Relaxed structures from a DFT study of Cl substituting for Sc at the metastable form of the coincidence interface of Al3Sc(111) with N-terminated wurtzite AlN(000-1)

They can include metastable forms and reference structures, such as a clean host or a free molecule. Learned potentials proposed many of the starting structures, and made any amorphous part.

A periodic cell (Al133ClN52Sc26), relaxed in r2SCAN with the first 42 atoms held:
212
Lattice="11.5584 0 0 -5.7792 10.0099 0 0.3894 -1.8111 26.6901" pbc="T T T"
Al 9.42 2.101 21.526
N 1.853 -0.724 21.648
N 4.977 0.054 21.647
N 8.051 0.807 21.589
N -0.331 1.564 21.59
N 5.889 3.166 21.634
N -2.583 3.933 21.593
N 0.543 4.616 21.643
N 3.635 5.432 21.63
N -1.694 6.969 21.648
N 4.478 8.525 21.636
N 2.796 2.352 21.708
N 6.724 6.248 21.71
N 1.389 7.705 21.703
Al 0.049 -0.235 22.244
Al 3.196 0.533 22.243
Al 6.301 1.373 22.24
Al -1.216 5.163 22.246
Al 1.875 5.885 22.248
Al 4.902 6.737 22.244
Al -3.457 7.501 22.243
Al -0.384 8.271 22.239
Al 8.496 -0.977 22.255
Al 0.986 2.839 22.268
Al 4.128 3.683 22.251
Al 7.207 4.435 22.262
Al 2.168 -0.406 24.785
Al 5.074 -0.422 24.788
Al 5.026 4.549 24.825
Al 2.16 4.64 24.823
Al -2.169 7.077 24.792
Al 3.672 7.075 24.819
Al 8.001 -0.41 24.886
Al 10.89 -0.394 24.856
Al 6.504 2.029 24.861
Al 0.692 2.117 24.888
Sc 3.564 2.085 24.885
Al 7.94 4.536 24.891
Al -0.761 4.61 24.861
Sc 6.538 7.043 24.883
Sc 0.753 7.132 24.888
Sc 9.395 2.08 24.975
Al 3.247 2.245 0.54
Al 4.684 4.741 0.521
Al 1.782 4.78 0.539
Al 6.118 7.237 0.542
Al 0.338 7.264 0.526
Al -3.976 9.769 0.535
Al -1.105 9.76 0.539
Al 1.822 9.757 0.539
Al 4.702 9.766 0.519
Sc 6.142 2.218 0.579
Al 9.043 2.243 0.575
Sc 0.377 2.277 0.58
Al 7.558 4.743 0.575
Al -1.097 4.779 0.576
Sc -2.57 7.269 0.583
Sc 3.242 7.261 0.581
Al 0.369 0.611 2.924
Sc 3.252 0.606 2.918
Al 6.148 0.599 2.923
Sc 9.045 0.598 2.91
Al -1.076 3.115 2.945
Al 1.809 3.117 2.916
Al 4.697 3.105 2.916
Al 7.595 3.106 2.937
Sc 0.363 5.624 2.926
Al 3.246 5.62 2.923
Sc 6.132 5.613 2.919
Al -3.972 8.113 2.927
Al -1.088 8.117 2.934
Al 1.814 8.115 2.936
Al 4.699 8.112 2.922
Al -2.53 5.618 2.951
Al 1.808 1.47 5.285
Al 4.711 1.467 5.272
Al 7.618 1.451 5.276
Al 10.488 1.455 5.302
Al 0.377 3.982 5.308
Sc 3.251 3.978 5.262
Al 6.15 3.985 5.275
Sc 9.048 3.973 5.339
Al -1.062 6.472 5.323
Al 1.813 6.476 5.32
Al 4.695 6.485 5.291
Al 7.587 6.471 5.317
Al -2.517 8.965 5.304
Sc 0.373 8.968 5.308
Al 3.265 8.968 5.302
Sc 6.155 8.965 5.28
Al 7.614 -0.179 7.634
Al 3.283 2.275 7.608
Sc 6.222 2.326 7.589
Al 4.746 4.872 7.586
Al 10.525 -0.179 7.655
Al 1.869 -0.148 7.67
Al 4.687 -0.138 7.692
Sc 0.386 2.349 7.674
Al 9.075 2.323 7.694
Al -1.043 4.832 7.726
Al 1.863 4.808 7.715
Al 7.62 4.824 7.728
Sc -2.523 7.314 7.691
Al 0.358 7.345 7.738
Sc 3.248 7.348 7.738
Al 6.164 7.357 7.696
Al 4.736 3.224 9.66
Al 0.517 0.731 9.95
Al 6.166 0.657 9.908
Sc 9.061 0.628 10.014
Al 2.07 3.049 10.018
Al -1.183 8.379 9.998
Al 7.625 3.108 10.146
Sc 0.396 5.604 10.142
Al 3.314 5.631 10.069
Al -2.502 5.655 10.088
Sc 6.199 5.713 10.127
Al 4.716 8.211 10.057
Al -3.994 8.376 10.058
Al -1.043 3.147 10.165
Al 1.651 8.214 10.268
Sc 3.008 0.43 12.026
Cl 5.256 1.492 12.055
Sc 3.93 3.77 12.236
Sc 0.072 -0.554 12.335
Al 0.809 2.653 12.347
Al -0.475 7.641 12.348
Al 9.286 2.161 12.42
Al 7.46 4.508 12.436
Al 1.982 6.186 12.425
Al 4.743 6.667 12.444
Al -3.371 7.274 12.401
Al 3.009 8.993 12.422
Al -1.364 4.964 12.46
N 3.155 0.488 14.2
N -0.377 8.177 14.209
N 9.388 2.049 14.345
N 0.935 2.833 14.281
N 4.055 3.612 14.328
N 7.175 4.368 14.339
N 1.847 5.939 14.332
N -3.504 7.417 14.33
N 2.718 9.015 14.344
N 0.061 -0.259 14.403
N -1.25 5.11 14.385
N 4.952 6.679 14.381
Al 4.948 -0.002 14.822
N 6.291 1.29 14.809
Al 2.738 2.287 14.805
Al 1.862 -0.773 14.853
Al 8.057 0.783 14.934
Al -0.392 1.541 14.877
Al 5.836 3.087 14.905
Al 8.95 3.836 14.891
Al 0.532 4.632 14.852
Al 3.619 5.4 14.887
Al 6.716 6.159 14.878
Al -1.715 6.916 14.859
Al 1.389 7.737 14.859
Al 4.491 8.472 14.896
N 2.742 2.307 16.721
N 1.849 -0.765 16.757
N 4.884 -0.06 16.755
N -0.37 1.573 16.8
N 5.824 3.183 16.808
N -2.601 3.853 16.816
N 0.535 4.631 16.756
N 3.608 5.417 16.784
N 6.738 6.191 16.773
N -1.71 6.937 16.756
N 1.38 7.726 16.756
N 4.501 8.472 16.789
N 8.15 0.773 16.864
Al 6.266 1.3 17.069
Al 8.512 -1.03 17.324
Al 0.071 -0.257 17.273
Al 3.171 0.517 17.305
Al 0.994 2.843 17.29
Al 4.056 3.617 17.304
Al 7.164 4.409 17.32
Al -1.244 5.152 17.281
Al 1.84 5.934 17.307
Al 4.959 6.686 17.314
Al -3.485 7.46 17.306
Al -0.394 8.225 17.321
Al 9.421 2.072 17.371
N 6.26 1.32 19.115
N 8.493 -1.04 19.217
N 0.08 -0.256 19.181
N 3.174 0.548 19.213
N 1.009 2.85 19.192
N 4.064 3.624 19.209
N 7.176 4.438 19.214
N -1.231 5.184 19.184
N 1.845 5.93 19.209
N 4.96 6.705 19.215
N -3.479 7.47 19.213
N -0.37 8.24 19.221
N 9.422 2.094 19.355
Al 1.858 -0.746 19.744
Al 4.965 0.047 19.72
Al 7.977 0.742 19.651
Al -0.262 1.536 19.686
Al 5.857 3.111 19.71
Al -2.611 3.993 19.689
Al 0.535 4.636 19.746
Al 3.627 5.418 19.738
Al -1.697 6.97 19.748
Al 4.5 8.497 19.743
Al 2.776 2.341 19.777
Al 6.725 6.22 19.778
Al 1.388 7.701 19.779

A periodic cell (Al133ClN52Sc26), relaxed in r2SCAN with the first 42 atoms held:
212
Lattice="11.5584 0 0 -5.7792 10.0099 0 0.3894 -1.8111 26.6901" pbc="T T T"
Al 9.42 2.101 21.526
N 1.853 -0.724 21.648
N 4.977 0.054 21.647
N 8.051 0.807 21.589
N -0.331 1.564 21.59
N 5.889 3.166 21.634
N -2.583 3.933 21.593
N 0.543 4.616 21.643
N 3.635 5.432 21.63
N -1.694 6.969 21.648
N 4.478 8.525 21.636
N 2.796 2.352 21.708
N 6.724 6.248 21.71
N 1.389 7.705 21.703
Al 0.049 -0.235 22.244
Al 3.196 0.533 22.243
Al 6.301 1.373 22.24
Al -1.216 5.163 22.246
Al 1.875 5.885 22.248
Al 4.902 6.737 22.244
Al -3.457 7.501 22.243
Al -0.384 8.271 22.239
Al 8.496 -0.977 22.255
Al 0.986 2.839 22.268
Al 4.128 3.683 22.251
Al 7.207 4.435 22.262
Al 2.168 -0.406 24.785
Al 5.074 -0.422 24.788
Al 5.026 4.549 24.825
Al 2.16 4.64 24.823
Al -2.169 7.077 24.792
Al 3.672 7.075 24.819
Al 8.001 -0.41 24.886
Al 10.89 -0.394 24.856
Al 6.504 2.029 24.861
Al 0.692 2.117 24.888
Sc 3.564 2.085 24.885
Al 7.94 4.536 24.891
Al -0.761 4.61 24.861
Sc 6.538 7.043 24.883
Sc 0.753 7.132 24.888
Sc 9.395 2.08 24.975
Al 3.225 2.24 0.539
Al 4.662 4.735 0.521
Al 1.763 4.772 0.54
Al 6.094 7.228 0.538
Al 0.317 7.257 0.521
Al -4 9.765 0.535
Al -1.127 9.755 0.534
Al 1.801 9.752 0.539
Al 4.679 9.761 0.516
Sc 6.116 2.213 0.575
Al 9.019 2.235 0.574
Sc 0.357 2.273 0.579
Al 7.535 4.733 0.571
Al -1.12 4.772 0.575
Sc -2.594 7.263 0.579
Sc 3.22 7.252 0.582
Al 0.33 0.604 2.92
Sc 3.212 0.597 2.913
Al 6.103 0.592 2.918
Sc 9.001 0.586 2.915
Al -1.117 3.104 2.936
Al 1.774 3.11 2.924
Al 4.653 3.095 2.924
Al 7.547 3.095 2.931
Al -2.575 5.606 2.939
Sc 0.324 5.614 2.917
Al 3.209 5.604 2.936
Sc 6.09 5.596 2.912
Al -4.019 8.101 2.917
Al -1.129 8.105 2.918
Al 1.774 8.1 2.926
Al 4.657 8.096 2.921
Al 1.758 1.449 5.282
Al 4.652 1.443 5.284
Al 7.539 1.438 5.279
Al 10.421 1.441 5.284
Sc 3.204 3.948 5.318
Al 0.321 3.975 5.291
Al 6.088 3.968 5.288
Sc 8.978 3.955 5.317
Al -1.126 6.453 5.3
Al 1.762 6.456 5.313
Al 4.645 6.458 5.305
Al 7.521 6.453 5.301
Al -2.581 8.938 5.274
Sc 0.317 8.941 5.268
Al 3.209 8.942 5.297
Sc 6.092 8.954 5.269
Al 1.782 -0.164 7.629
Al 4.583 -0.207 7.609
Al 7.516 -0.2 7.624
Al 10.434 -0.191 7.646
Sc 0.289 2.338 7.604
Sc 6.106 2.325 7.607
Al 4.688 4.856 7.645
Al 8.973 2.305 7.668
Al -1.134 4.821 7.683
Al 1.758 4.816 7.692
Al 7.543 4.818 7.707
Sc -2.602 7.281 7.681
Al 0.288 7.322 7.684
Al 6.096 7.354 7.683
Al 3.207 2.239 7.751
Sc 3.191 7.316 7.751
Al 5.937 0.491 9.751
Al 0.435 0.763 9.893
Al 1.842 3.172 9.943
Al 4.642 3.231 9.883
Sc 8.947 0.637 10.03
Al -1.157 3.175 10.017
Al -4.03 8.435 10.029
Al 7.556 3.149 10.101
Al -2.543 5.629 10.132
Sc 0.316 5.64 10.087
Sc 6.175 5.786 10.099
Al -1.293 8.198 10.07
Al 1.618 8.199 10.136
Al 4.643 8.246 10.061
Al 3.28 5.599 10.242
Sc 3.262 0.284 12.035
Cl 4.326 2.595 12.122
Sc 0.063 -0.483 12.314
Sc 6.509 1.316 12.31
Al 0.65 2.732 12.304
Al -3.502 7.287 12.339
Al 9.389 2.235 12.439
Al 7.51 4.494 12.416
Al -1.259 4.942 12.422
Al 1.818 6.21 12.414
Al 4.747 6.707 12.408
Al -0.137 8.399 12.421
Al 2.873 8.96 12.453
N 3.202 0.495 14.203
N 0.978 2.838 14.227
N 7.208 4.381 14.323
N -1.218 5.144 14.345
N 1.878 5.934 14.307
N 4.948 6.671 14.326
N -3.466 7.411 14.271
N -0.341 8.193 14.324
N 0.087 -0.256 14.387
N 6.357 1.319 14.392
N 9.432 2.068 14.384
N 2.756 9.018 14.402
Al 1.896 -0.77 14.821
Al 4.98 0.022 14.808
Al 2.768 2.305 14.835
N 4.087 3.613 14.796
Al 0.566 4.634 14.835
Al 6.729 6.162 14.845
Al -1.677 6.932 14.846
Al 8.114 0.796 14.935
Al -0.348 1.551 14.872
Al 5.866 3.117 14.924
Al -2.568 3.867 14.882
Al 3.634 5.391 14.919
Al 1.429 7.718 14.893
Al 4.525 8.469 14.895
N 1.882 -0.777 16.735
N 4.967 0.021 16.734
N 0.557 4.634 16.745
N 6.747 6.188 16.748
N -1.694 6.953 16.75
N 8.113 0.792 16.845
N -0.363 1.572 16.797
N 2.694 2.254 16.757
N 5.944 3.099 16.822
N -2.563 3.876 16.808
N 3.617 5.49 16.823
N 1.405 7.724 16.779
N 4.533 8.488 16.787
Al 4.076 3.609 17.088
Al 8.533 -1.028 17.313
Al 0.105 -0.251 17.268
Al 3.189 0.518 17.301
Al 6.3 1.308 17.293
Al 0.996 2.841 17.307
Al 7.202 4.408 17.317
Al -1.216 5.169 17.282
Al 1.859 5.938 17.331
Al 4.976 6.702 17.331
Al -3.472 7.454 17.299
Al -0.369 8.247 17.296
Al 9.431 2.086 17.352
N 4.085 3.622 19.136
N 8.509 -1.032 19.209
N 0.099 -0.251 19.177
N 3.194 0.536 19.21
N 6.277 1.313 19.194
N 1.01 2.857 19.203
N 7.189 4.446 19.211
N -1.219 5.19 19.184
N 1.847 5.93 19.225
N 4.979 6.714 19.226
N -3.469 7.47 19.208
N -0.362 8.251 19.207
N 9.425 2.092 19.345
Al 1.871 -0.745 19.745
Al 4.962 0.034 19.747
Al 8.005 0.735 19.682
Al -0.252 1.538 19.688
Al 2.8 2.354 19.743
Al 5.847 3.138 19.709
Al -2.6 3.997 19.689
Al 3.643 5.401 19.71
Al -1.688 6.974 19.743
Al 4.517 8.499 19.744
Al 0.543 4.638 19.754
Al 6.737 6.225 19.782
Al 1.398 7.703 19.774

A periodic cell (Al133ClN52Sc26), relaxed in r2SCAN with the first 42 atoms held:
212
Lattice="11.5584 0 0 -5.7792 10.0099 0 0.3894 -1.8111 26.6901" pbc="T T T"
Al 9.42 2.101 21.526
N 1.853 -0.724 21.648
N 4.977 0.054 21.647
N 8.051 0.807 21.589
N -0.331 1.564 21.59
N 5.889 3.166 21.634
N -2.583 3.933 21.593
N 0.543 4.616 21.643
N 3.635 5.432 21.63
N -1.694 6.969 21.648
N 4.478 8.525 21.636
N 2.796 2.352 21.708
N 6.724 6.248 21.71
N 1.389 7.705 21.703
Al 0.049 -0.235 22.244
Al 3.196 0.533 22.243
Al 6.301 1.373 22.24
Al -1.216 5.163 22.246
Al 1.875 5.885 22.248
Al 4.902 6.737 22.244
Al -3.457 7.501 22.243
Al -0.384 8.271 22.239
Al 8.496 -0.977 22.255
Al 0.986 2.839 22.268
Al 4.128 3.683 22.251
Al 7.207 4.435 22.262
Al 2.168 -0.406 24.785
Al 5.074 -0.422 24.788
Al 5.026 4.549 24.825
Al 2.16 4.64 24.823
Al -2.169 7.077 24.792
Al 3.672 7.075 24.819
Al 8.001 -0.41 24.886
Al 10.89 -0.394 24.856
Al 6.504 2.029 24.861
Al 0.692 2.117 24.888
Sc 3.564 2.085 24.885
Al 7.94 4.536 24.891
Al -0.761 4.61 24.861
Sc 6.538 7.043 24.883
Sc 0.753 7.132 24.888
Sc 9.395 2.08 24.975
Al 3.232 2.2 0.54
Al 1.77 4.732 0.547
Al 4.67 4.696 0.525
Al 0.324 7.219 0.521
Al 6.101 7.189 0.541
Al -3.993 9.725 0.541
Al -1.12 9.713 0.54
Al 1.809 9.712 0.538
Al 4.686 9.722 0.52
Sc 0.363 2.231 0.585
Sc 6.124 2.173 0.577
Al 9.028 2.199 0.572
Al -1.112 4.732 0.582
Al 7.541 4.695 0.577
Sc -2.588 7.222 0.582
Sc 3.229 7.213 0.584
Al 0.341 0.53 2.937
Sc 3.224 0.524 2.92
Al 6.118 0.518 2.922
Sc 9.013 0.515 2.913
Al -1.104 3.03 2.945
Al 1.783 3.032 2.932
Al 4.667 3.02 2.925
Al 7.563 3.022 2.937
Al -2.559 5.534 2.945
Sc 0.338 5.54 2.931
Al 3.221 5.534 2.938
Sc 6.103 5.524 2.926
Al -4.01 8.031 2.93
Al -1.118 8.034 2.925
Al 1.784 8.031 2.927
Al 4.669 8.025 2.936
Al 1.776 1.345 5.304
Al 4.673 1.34 5.287
Al 7.567 1.332 5.283
Al 10.446 1.338 5.301
Al 0.344 3.85 5.314
Sc 3.226 3.844 5.303
Al 6.108 3.855 5.293
Sc 9.004 3.851 5.327
Al -1.099 6.34 5.314
Al 1.779 6.348 5.327
Al 4.665 6.345 5.319
Al 7.54 6.348 5.307
Al -2.564 8.835 5.288
Sc 0.33 8.838 5.276
Al 3.224 8.837 5.295
Sc 6.111 8.85 5.313
Al 4.605 -0.346 7.648
Al 7.519 -0.344 7.636
Al 10.392 -0.312 7.635
Sc 6.151 2.171 7.611
Al 1.828 -0.299 7.72
Al 3.256 2.113 7.685
Sc 0.328 2.181 7.681
Al 9.004 2.194 7.683
Al -1.093 4.668 7.716
Al 1.795 4.659 7.707
Al 4.677 4.659 7.689
Al 7.537 4.681 7.692
Sc -2.566 7.129 7.653
Al 0.318 7.176 7.7
Sc 3.221 7.18 7.737
Al 6.109 7.19 7.704
Al 5.929 0.285 9.85
Al 0.252 0.428 9.9
Sc 8.869 0.543 10.002
Al 4.714 2.736 10
Al 2 2.939 10.002
Al 3.263 5.476 10.045
Al -4.026 8.142 9.955
Al -1.099 2.97 10.145
Al 7.608 3.068 10.069
Sc 0.371 5.438 10.143
Al -2.566 5.478 10.072
Sc 6.1 5.541 10.118
Al -1.276 8.016 10.067
Al 1.663 7.997 10.116
Al 4.626 8.135 10.247
Sc 3.328 0.463 11.974
Cl 0.78 0.581 12.154
Sc 6.38 1.504 12.287
Sc 3.723 3.825 12.299
Al -3.409 7.175 12.293
Al 9.208 2.265 12.412
Al 0.789 3.159 12.362
Al 7.424 4.457 12.444
Al -1.367 4.972 12.443
Al 1.919 6.218 12.442
Al 4.752 6.579 12.415
Al -0.078 8.501 12.402
Al 2.733 9.067 12.432
N 3.207 0.57 14.173
N -3.478 7.494 14.197
N 9.428 2.114 14.344
N 0.934 2.927 14.274
N 4.962 6.764 14.319
N -0.351 8.26 14.3
N 8.55 -0.943 14.361
N 6.329 1.388 14.378
N 4.058 3.669 14.35
N 7.185 4.443 14.369
N -1.254 5.196 14.358
N 1.846 6.006 14.364
Al 1.873 -0.702 14.836
N 0.085 -0.184 14.847
Al 4.965 0.08 14.798
Al 2.729 2.339 14.808
Al 6.733 6.249 14.84
Al -1.694 7 14.829
Al 8.106 0.848 14.899
Al -0.374 1.609 14.924
Al 5.838 3.176 14.883
Al -2.59 3.907 14.887
Al 0.526 4.716 14.874
Al 3.627 5.479 14.882
Al 1.419 7.789 14.889
Al 4.537 8.546 14.927
N 4.975 0.064 16.724
N 2.737 2.347 16.72
N 6.745 6.249 16.744
N -1.698 6.988 16.737
N 1.966 -0.745 16.761
N 8.1 0.842 16.82
N 5.851 3.161 16.777
N -2.596 3.914 16.811
N 0.54 4.692 16.768
N 3.63 5.447 16.778
N 1.394 7.77 16.777
N 4.462 8.468 16.826
N -0.386 1.692 16.852
Al 0.099 -0.214 17.06
Al 8.512 -0.988 17.326
Al 3.209 0.564 17.301
Al 6.288 1.353 17.268
Al 0.992 2.904 17.313
Al 4.062 3.644 17.285
Al 7.173 4.456 17.291
Al -1.238 5.207 17.286
Al 1.857 5.978 17.311
Al 4.963 6.725 17.329
Al -3.46 7.499 17.316
Al -0.379 8.283 17.292
Al 9.415 2.134 17.373
N 0.096 -0.234 19.113
N 8.492 -1 19.218
N 3.196 0.575 19.21
N 6.27 1.348 19.177
N 1.024 2.882 19.208
N 4.08 3.645 19.195
N 7.174 4.46 19.195
N -1.228 5.21 19.187
N 1.855 5.956 19.212
N 4.969 6.719 19.225
N -3.472 7.484 19.219
N -0.371 8.274 19.204
N 9.408 2.114 19.355
Al 1.849 -0.72 19.717
Al 4.958 0.057 19.744
Al 7.995 0.759 19.686
Al -0.254 1.54 19.651
Al 5.859 3.154 19.733
Al -2.61 4.013 19.689
Al 3.635 5.439 19.739
Al -1.694 6.993 19.748
Al 4.524 8.533 19.712
Al 2.784 2.363 19.778
Al 0.542 4.659 19.75
Al 6.731 6.242 19.781
Al 1.393 7.728 19.773

A periodic cell (Al133ClN52Sc26), relaxed in r2SCAN with the first 42 atoms held:
212
Lattice="11.5584 0 0 -5.7792 10.0099 0 0.3894 -1.8111 26.6901" pbc="T T T"
Al 9.42 2.101 21.526
N 1.853 -0.724 21.648
N 4.977 0.054 21.647
N 8.051 0.807 21.589
N -0.331 1.564 21.59
N 5.889 3.166 21.634
N -2.583 3.933 21.593
N 0.543 4.616 21.643
N 3.635 5.432 21.63
N -1.694 6.969 21.648
N 4.478 8.525 21.636
N 2.796 2.352 21.708
N 6.724 6.248 21.71
N 1.389 7.705 21.703
Al 0.049 -0.235 22.244
Al 3.196 0.533 22.243
Al 6.301 1.373 22.24
Al -1.216 5.163 22.246
Al 1.875 5.885 22.248
Al 4.902 6.737 22.244
Al -3.457 7.501 22.243
Al -0.384 8.271 22.239
Al 8.496 -0.977 22.255
Al 0.986 2.839 22.268
Al 4.128 3.683 22.251
Al 7.207 4.435 22.262
Al 2.168 -0.406 24.785
Al 5.074 -0.422 24.788
Al 5.026 4.549 24.825
Al 2.16 4.64 24.823
Al -2.169 7.077 24.792
Al 3.672 7.075 24.819
Al 8.001 -0.41 24.886
Al 10.89 -0.394 24.856
Al 6.504 2.029 24.861
Al 0.692 2.117 24.888
Sc 3.564 2.085 24.885
Al 7.94 4.536 24.891
Al -0.761 4.61 24.861
Sc 6.538 7.043 24.883
Sc 0.753 7.132 24.888
Sc 9.395 2.08 24.975
Al 3.229 2.243 0.535
Al 4.667 4.738 0.515
Al 1.766 4.776 0.535
Al 6.102 7.232 0.533
Al 0.322 7.26 0.518
Al -3.993 9.767 0.531
Al -1.121 9.756 0.53
Al 1.806 9.753 0.532
Al 4.687 9.763 0.513
Sc 6.125 2.215 0.565
Al 9.027 2.239 0.567
Sc 0.362 2.274 0.574
Al 7.541 4.739 0.566
Al -1.113 4.776 0.572
Sc -2.588 7.266 0.575
Sc 3.227 7.257 0.574
Al 0.341 0.609 2.918
Sc 3.221 0.599 2.907
Al 6.115 0.591 2.901
Sc 9.017 0.591 2.898
Al -1.104 3.11 2.931
Al 1.78 3.112 2.909
Al 4.661 3.102 2.899
Al 7.563 3.103 2.915
Al -2.562 5.616 2.938
Sc 0.333 5.619 2.915
Al 3.218 5.614 2.918
Sc 6.103 5.607 2.904
Al -4.004 8.107 2.916
Al -1.12 8.109 2.916
Al 1.783 8.107 2.916
Al 4.674 8.106 2.91
Al 7.57 1.443 5.237
Al 4.66 1.455 5.239
Al 6.1 3.983 5.24
Al 10.44 1.447 5.286
Al 1.762 1.459 5.273
Al 0.33 3.975 5.287
Sc 3.207 3.966 5.269
Sc 8.994 3.963 5.309
Al -1.11 6.463 5.308
Al 1.776 6.468 5.301
Al 4.66 6.477 5.281
Al 7.541 6.465 5.303
Al -2.569 8.941 5.279
Al 3.234 8.947 5.268
Sc 0.331 8.95 5.27
Sc 6.113 8.961 5.276
Al 7.614 -0.174 7.539
Sc 6.133 2.342 7.498
Al 4.597 -0.168 7.604
Al 10.468 -0.181 7.646
Sc 0.309 2.347 7.638
Al 3.211 2.259 7.635
Al 4.701 4.884 7.572
Al 1.808 -0.154 7.668
Al 8.997 2.328 7.673
Al -1.115 4.827 7.691
Al 1.784 4.828 7.69
Al 7.554 4.815 7.698
Sc -2.582 7.297 7.696
Al 0.315 7.339 7.714
Sc 3.212 7.346 7.721
Al 6.114 7.35 7.694
Al 6.148 0.565 9.573
Al 4.671 3.217 9.657
Al 0.452 0.741 9.926
Al 1.897 3.135 9.946
Sc 8.991 0.611 10.028
Al -1.169 8.291 9.962
Al 7.504 3.047 10.127
Al -1.16 3.161 10.073
Al -2.575 5.566 10.059
Sc 0.334 5.606 10.115
Al 3.251 5.647 10.067
Sc 6.136 5.692 10.122
Al 4.689 8.213 10.057
Al -3.991 8.389 10.067
Al 1.592 8.215 10.323
Cl 4.182 1.333 11.733
Sc 3.732 3.77 12.234
Sc 0.189 -0.575 12.31
Sc 6.557 0.926 12.289
Al 0.678 2.725 12.292
Al 9.343 2.221 12.433
Al 7.437 4.415 12.436
Al -1.369 4.984 12.44
Al 1.954 6.205 12.41
Al 4.744 6.671 12.444
Al -3.311 7.218 12.351
Al -0.424 7.717 12.361
Al 3.075 8.912 12.443
N 0.968 2.834 14.238
N -0.358 8.186 14.245
N 6.338 1.267 14.343
N 4.063 3.608 14.311
N 1.863 5.932 14.328
N -3.494 7.436 14.279
N 0.103 -0.258 14.39
N 9.429 2.056 14.374
N 7.191 4.368 14.352
N -1.242 5.125 14.374
N 4.964 6.677 14.378
N 2.746 9.013 14.375
N 3.188 0.502 14.599
Al 5.842 3.078 14.834
Al 0.544 4.628 14.837
Al 1.898 -0.76 14.904
Al 4.937 -0.007 14.855
Al 8.11 0.787 14.926
Al -0.347 1.537 14.866
Al 2.751 2.274 14.855
Al -2.584 3.847 14.888
Al 3.637 5.397 14.887
Al 6.735 6.167 14.858
Al -1.71 6.93 14.85
Al 1.412 7.726 14.868
Al 4.535 8.479 14.89
N 5.852 3.098 16.749
N 0.539 4.635 16.747
N 1.839 -0.804 16.809
N 5.02 -0.013 16.773
N 8.106 0.798 16.833
N -0.355 1.57 16.8
N 2.738 2.365 16.768
N -2.585 3.86 16.813
N 3.634 5.412 16.782
N 6.748 6.178 16.76
N -1.701 6.956 16.752
N 1.404 7.711 16.761
N 4.512 8.482 16.788
Al 3.196 0.526 17.188
Al 8.518 -1.03 17.308
Al 0.085 -0.26 17.292
Al 6.292 1.306 17.288
Al 0.996 2.857 17.309
Al 4.075 3.613 17.3
Al 7.173 4.39 17.289
Al -1.233 5.165 17.277
Al 1.858 5.921 17.305
Al 4.973 6.691 17.308
Al -3.481 7.445 17.327
Al -0.36 8.228 17.322
Al 9.434 2.079 17.353
N 8.499 -1.032 19.205
N 0.082 -0.252 19.194
N 3.193 0.545 19.166
N 6.278 1.328 19.189
N 1.01 2.854 19.205
N 4.092 3.626 19.206
N 7.174 4.429 19.193
N -1.225 5.184 19.18
N 1.855 5.926 19.207
N 4.967 6.707 19.211
N -3.471 7.456 19.227
N -0.362 8.239 19.221
N 9.423 2.089 19.343
Al 1.874 -0.741 19.726
Al 4.952 0.036 19.73
Al 8.002 0.735 19.684
Al -0.257 1.537 19.691
Al 5.863 3.131 19.743
Al -2.607 3.992 19.682
Al 3.637 5.418 19.738
Al 4.509 8.498 19.744
Al 2.788 2.332 19.757
Al 0.54 4.637 19.752
Al 6.73 6.217 19.779
Al -1.691 6.966 19.752
Al 1.396 7.699 19.778
